Simulation summary

## BaCa2P2 (P-3m1), (10-11) surface, 3.6 Å film
vdW-DF2 results
remark: doubtful: it includes the strain energy of another functional's geometry
specific surface energy: 0.51 J/m²

## Hf₂CSi (P6₃/mmc, hexagonal), (11-20)-oriented surface, 6.5 Å slab
HSE06 hybrid DFT results
remark: doubtful: it includes the strain energy of another functional's geometry
specific surface energy: 2.29 J/m²

## CoSn₄ (Ccce, orthorhombic), (110)-oriented surface, 5.4 Å slab
DFT-LDA results
remark: doubtful: it includes the strain energy of another functional's geometry
specific surface energy: 0.60 J/m²

## IrCu2 (P-3m1), (0001) surface, 12.6 Å film
PET-OMat-S (machine-learned potential) results
specific surface energy: 1.79 J/m²